| Formula | Space group | Case | Theory | Surface energy [J/m2] |
|---|---|---|---|---|
| Pd2AuAgSn4 intermetallic | No. 164 | (11-20)-oriented surface, 10.4 Å thick | SevenNet-l3i5 (machine-learned potential) | 0.61 |